Within MACE-MPA-0 (machine-learned potential), BeHg2Te3 (Cmc21) is found to have a G_H of 17.21 GPa, an isotropic Young's modulus in the Voigt–Reuss–Hill (VRH) scheme of 45.18 GPa, a Poisson's ratio ν_H in the Hill approximation of 0.313, an isotropic aggregate V_P of 3.013 km/s, a transverse elastic wave velocity in the polycrystal of 1.573 km/s and a Debye temperature derived from elastic moduli of 165.8 K. The point defect Pd_Ag in silver(III) oxide (Fdd2) (on 1 of 12 sublattice sites) was studied in r²SCAN, where its substitution energy equals -0.58 eV. Within GGA-PBEsol, Ca3Sc3ZnS8 (R-3m) is found to have a DOS near E_F (about ±0.4 eV) of 0.209 states/eV per atom. Within SOGGA, the neutral point defect Se_i in Sc4CSe3 (Cmmm) (32-atom host supercell) is found to have a DOS near E_F (about ±0.4 eV) of 0.349 states/eV per atom. Within GGA-PBEsol, a neutral Zn vacancy (site 1 of 4) in Hf3CuZn8 (Cm) (36-atom cell) (remark: doubtful: it relaxed to a cell whose proportions differ from the given one's by over 8%) is found to have a DOS near E_F (about ±0.4 eV) of 0.600 states/eV per atom. Within rSCAN, V5Tl (Cmmm) is found to have a DOS near E_F (about ±0.4 eV) of 0.848 states/eV per atom. The point defect S_O (next to 2 Ca and 4 Sr) in Sr3CaO4 (Cmmm) (on 1 of 16 sublattice sites) was studied in WC (remark: doubtful: it includes the strain energy of another functional's geometry), where its substitution energy equals 2.55 eV. The neutral point defect Rh_Sc in ScRh3C (Pm-3m) (supercell size: 35 atoms, reference: pure elements) was studied in MACE-MPA-0 (machine-learned potential), where its energy of formation equals 4.20 eV. Within WC, LaY5AsP5 (P1) (remark: doubtful: it includes the strain energy of another functional's geometry) is found to have a ΔE_f of -1.67 eV atom⁻¹. Within HSE, the (100) surface of Hf2Zn (I4/mmm) (8.0 Å film) is found to have a workfunction of 3.58 eV. Within GGA-PBEsol, the point defect P_N (site 5 of 6) in TaMo7N8 (Cm) (on 1 of 16 sublattice sites) is found to have a DOS near E_F (about ±0.4 eV) of 0.445 states/eV per atom. Within HSE, the neutral point defect V_Zn in BaZn2Ga6 (P4/mmm) (36-atom host supercell) is found to have a DOS near E_F (about ±0.4 eV) of 0.298 states/eV per atom. The (010) facet of zinc selenide (Pmmn) (12.3 Å slab) was studied in WC, where its electron affinity equals 4.04 eV. When ZnSe (F-43m) is measured, the electron affinity is 4.09 eV (approximate value). Hf2FeN2 (I4/mmm) was studied in GGA-PBEsol, where its DOS near E_F (about ±0.4 eV) equals 0.517 states/eV per atom, its spin polarization around the Fermi energy equals -18.65 % and its maximum local spin moment equals 0.252 μ_B. The (001) facet of Ti2NbAl9 (Immm) (11.5 Å slab) was studied in HSE, where its DOS near E_F (about ±0.2 eV) equals 0.424 states/eV per atom. Within r²SCAN, the point defect P_S in Pb2CdS2Se (I4/mmm) (5.56% P substitution) is found to have a cell length a of 4.170 Å, a c-axis lattice parameter of 17.53 Å, a mean dopant-site bond length (CN = 6) of 2.879 Å and a ΔV/V (per-atom volumes) of -0.560 %. RuCo2Cu (I-4m2) was studied in GGA-PBEsol (remark: doubtful), where its incompressibility equals 234 GPa. The (100) facet of Mg2HgZnS4 (I-42m) (5.7 Å slab) was studied in GGA-PBEsol, where its surface energy σ equals 0.90 J m⁻². The point defect Hg_Al (next to 3 Al and 8 Cu) in eta2-AlCu (5% Hg substitution) was studied in r²SCAN, where its cell length a equals 12.04 Å, its unit-cell parameter b equals 4.092 Å, its c-axis lattice parameter equals 6.867 Å, its mean dopant-site bond length (CN = 11) equals 2.747 Å and its ΔV/V (per-atom volumes) equals 1.274 %. Pd substituting for Ni (next to 4 Cu, 1 Sb and 3 Sn) in Ni6Cu3Sn2Sb (P-3m1) (1 in 24) was studied in r²SCAN, where its cell length a equals 4.200 Å, its c-axis lattice parameter equals 10.28 Å, its mean dopant-site bond length (CN = 8) equals 2.641 Å and its ΔV/V (per-atom volumes) equals 0.877 %. The point defect Ta_Hf (15-fold site) in Hf2Ni12P7 (P-6) (on 1 of 4 sublattice sites) was studied in HSE, where its DOS near E_F (about ±0.4 eV) equals 0.232 states/eV per atom. LiCdHgGaTe4 (I-4) was studied in PBEsol+D3(BJ), where its effective mass of electrons equals 0.10 m0. Within BEEF-vdW, δ-Ni2Al3 is found to have a DOS near E_F (about ±0.4 eV) of 0.296 states/eV per atom. Within GGA-PBEsol, the point defect Bi_W in delta-tungsten mononitride (on 1 of 18 sublattice sites) (remark: doubtful: the cell isn't fully relaxed) is found to have a DOS near E_F (about ±0.4 eV) of 0.411 states/eV per atom.